First-principles data

Calculations on Ru on C's site in C [Fd-3m] (in its lowest form at each charge) with DD-r2SCAN yield a transition level above valence band (0/-1) of 5.09 eV, a pressure coefficient of the transition level's height above the valence band (0/-1) of 4 meV/GPa and a pressure coefficient of the transition level's depth below the conduction band (0/-1) of 1 meV/GPa.
With r2SCAN with HSE06 band edges, we obtain for Cr on the Si site in ordered Ge0.25Si0.75 [P-4m2, tetragonal] (ordered alloy, Wyckoff position 2g with 2 Si and 2 Ge neighbors at an average distance of 2.38 Å) (remark: less sure for a partly filled d or f shell; a charge may not be stable; this method missed its lab check) a transition level above valence band (0/-1) of 0.90 eV and a transition level below conduction band (0/-1) of 0.02 eV.
With r2SCAN+rVV10, we obtain for free-standing single layer of 1T-SnS2 with one adsorbed tin atom (remark: such values missed their lab check) a transition level above valence band (+2/+1) of 0.75 eV, a transition level below conduction band (+2/+1) of 1.21 eV and a transition level relative to the vacuum level (+2/+1) of -6.37 eV.
With r2SCAN+rVV10, we obtain for complex of Ta_W and a nearby H adatom in unsupported monolayer 2H-WSe2 (remark: the same atoms are lower as another defect; such values missed their lab check) a transition level above valence band (0/-1) of 1.80 eV, a transition level below conduction band (0/-1) of -0.10 eV, a transition level relative to the vacuum level (0/-1) of -3.55 eV, a transition level above valence band (-1/-2) of 2.30 eV, a transition level below conduction band (-1/-2) of -0.60 eV and a transition level relative to the vacuum level (-1/-2) of -3.04 eV.
Calculations on C on Al's site in In3AlAs4 [P-43m] (an ordered alloy) with r2SCAN+rVV10 with HSE06 band edges (remark: spin-orbit coupling matters here, and is left out; this method missed its lab check) yield a transition level above valence band (+1/0) of 0.97 eV and a transition level below conduction band (+1/0) of 0.07 eV.
With DFT (r2SCAN), we obtain for Ir on Ge's site in diamond-cubic Ge [Fd-3m] (net spin 1 μB at charge 0 and 0 μB at charge -1) (remark: the spin is unsure; one charge would lose its carrier to a band; this method missed its lab check) a transition level above valence band (0/-1) of 0.47 eV and a transition level below conduction band (0/-1) of -0.02 eV.
With hybrid DFT (HSE06), we obtain for Co on the Ga site in zinc-blende gallium monoarsenide (remark: spin-orbit coupling matters here, and is left out; may be too deep; less sure for a partly filled d or f shell; this method missed its lab check) a transition level above valence band (0/-1) of 0.14 eV and a transition level below conduction band (0/-1) of 1.21 eV. When GaAs (F-43m) is measured, the defect level above the valence band is 0.16 eV (for Co, single acceptor (0/-)) and the defect level above the valence band is 0.16 eV (for Co, 300 K, deep acceptor).
Calculations on P on the Te site in α-tellurium(IV) oxide with hybrid DFT (HSE06) (remark: a charge may not be stable; the host's gap may be too narrow; not checked against measurements) yield a transition level above valence band (+1/0) of 2.28 eV, a transition level below conduction band (+1/0) of 1.93 eV, a transition level above valence band (0/-1) of 2.36 eV and a transition level below conduction band (0/-1) of 1.85 eV.
Calculations on interstitial P in B4C [Cm] with r2SCAN with HSE06 band edges (remark: a lower state may be missing; an unsure finite-size correction; the host's gap may be too narrow) yield a transition level above valence band (+3/+2) of 0.50 eV and a transition level below conduction band (+3/+2) of 3.29 eV.
With r2SCAN+rVV10 with HSE06 band edges, we obtain for a W interstitial defect in h-boron nitride [P63/mmc, hexagonal] (remark: a lower state may be missing; spin-orbit coupling matters here, and is left out; less sure for a partly filled d or f shell; the host's gap may be too narrow) a transition level above valence band (+1/0) of 2.72 eV and a transition level below conduction band (+1/0) of 2.80 eV.
With hybrid DFT (HSE06), we obtain for a H interstitial defect in zinc-blende Si0.5Ge0.5 (chemically ordered alloy, total spin moment of 1 μ_B in the 0 charge state and 0 μ_B in the -1 charge state) (remark: one charge is never the lowest (negative U)) a transition level above valence band (0/-1) of 0.18 eV and a transition level below conduction band (0/-1) of 0.91 eV.
With hybrid DFT (HSE06), we obtain for Si on the N site in orthorhombic tritantalum pentanitride (Wyckoff position 8f, coordinated by 4 Ta at 2.12 Å on average) (remark: a lower state may be missing; a charge may not be stable; not checked against measurements) a transition level above valence band (+1/-1) of 2.17 eV and a transition level below conduction band (+1/-1) of 0.10 eV.
Calculations on Cr on the Hf site in ordered Hf0.5Zr0.5O2 [P21, monoclinic] (chemically ordered alloy) with DD-RSH-CAM (remark: less sure for a partly filled d or f shell; the carriers may be the host's own; a charge may not be stable; this method missed its lab check) yield a transition level above valence band (-2/-3) of 6.33 eV and a transition level below conduction band (-2/-3) of 0.41 eV.
With hybrid DFT (HSE06), we obtain for a Ti interstitial defect in zinc-blende gallium(III) antimonide [F-43m, cubic] (remark: an unsure finite-size correction; a lower state may be missing; spin-orbit coupling matters here, and is left out; less sure for a partly filled d or f shell; a charge may not be stable; this method missed its lab check) a transition level above valence band (+2/+1) of 0.16 eV and a transition level below conduction band (+2/+1) of 0.72 eV.
Calculations on Na on the Ta site in ferroelectric lithium metatantalate with G₀W₀@r2SCAN + r2SCAN relaxation energies (remark: the host's gap is unsure; the carriers probably lie mostly on the host's atoms; not converged with the cell's size; not checked against measurements) yield a transition level above valence band (+4/+3) of 1.70 eV and a transition level above valence band (-1/-2) of 1.31 eV.
With DD-r2SCAN, we obtain for Co on the Mg site in magnesium monoxide [Fm-3m, cubic] (most favourable atomic arrangement for each defect charge) (remark: not checked against measurements) a transition level above valence band (0/-1) of 6.57 eV, a pressure coefficient of the transition level's height above the valence band (0/-1) of 17 meV/GPa and a pressure coefficient of the transition level's depth below the conduction band (0/-1) of 48 meV/GPa.
With hybrid DFT (HSE06), we obtain for W on the Y site in bixbyite yttrium(III) oxide (substitutional site 8a, coordination number 6 with O ligands, mean bond length at the site 2.28 Å) (remark: spin-orbit coupling matters here, and is left out; less sure for a partly filled d or f shell; a charge may not be stable; the carriers may be the host's own; the host's gap may be too narrow) a transition level above valence band (0/-1) of 5.55 eV and a transition level below conduction band (0/-1) of 0.11 eV.
Calculations on a Si interstitial defect in cristobalite-like germanium(IV) selenide [I-42d, tetragonal] with hybrid DFT (HSE06) (remark: a lower state may be missing; a charge may not be stable; the host's gap may be too narrow; this method missed its lab check) yield a transition level above valence band (+2/+1) of 1.00 eV, a transition level below conduction band (+2/+1) of 1.48 eV, a transition level above valence band (+1/0) of 1.11 eV and a transition level below conduction band (+1/0) of 1.36 eV.
With r2SCAN+rVV10 on r2SCAN geometries, we obtain for interstitial Zn in a-SiN:H with 20 at.% H (lowest-energy site per supercell, averaged over supercells) (remark: not checked against measurements; the glass is a bond-switching model; the guest binds to a flaw of the glass in some cells) a transition level above valence band (+2/0) of 1.42 eV.
Calculations on Al on the Ca site in calcium difluoride [Fm-3m, cubic] with r2SCAN with HSE06 band edges (remark: the host's gap may be too narrow; this method missed its lab check) yield a transition level above valence band (+1/-1) of 7.96 eV and a transition level below conduction band (+1/-1) of 1.49 eV.
Calculations on Y on W's site beside a vacancy of S in free-standing monolayer 2H-WS2 with rev-vdW-DF2 (remark: such values missed their lab check) yield a transition level above valence band (+1/0) of -0.09 eV, a transition level below conduction band (+1/0) of 1.96 eV, a transition level relative to the vacuum level (+1/0) of -6.02 eV, a transition level above valence band (0/-1) of 0.75 eV, a transition level below conduction band (0/-1) of 1.11 eV and a transition level relative to the vacuum level (0/-1) of -5.17 eV.
With DFT (r2SCAN), we obtain for the N_O defect in a-In-Ga-Zn-O with a cation ratio of In:Ga:Zn = 1:4:1 (O site originally coordinated by two Ga at 1.87 and 2.10 Å and one In at 2.18 Å) (remark: a learned potential made the glass; not checked against measurements, and a related check on crystals missed; one site in one model) a transition level above valence band (+1/-1) of 0.89 eV.
With r2SCAN+rVV10 + SOC, we obtain for O-substitutional Cl in freestanding ML SnO (remark: the same atoms are lower as another defect; such values missed their lab check) a transition level above valence band (+1/0) of 1.78 eV, a transition level below conduction band (+1/0) of 1.62 eV, a transition level relative to the vacuum level (+1/0) of -4.08 eV, a transition level above valence band (0/-1) of 2.47 eV, a transition level below conduction band (0/-1) of 0.93 eV and a transition level relative to the vacuum level (0/-1) of -3.39 eV.
With r2SCAN with HSE06 band edges, we obtain for Sn on the Mg site in rutile magnesium difluoride [P42/mnm, tetragonal] (remark: the host's gap may be too narrow) a transition level above valence band (0/-1) of 9.04 eV and a transition level below conduction band (0/-1) of 0.43 eV.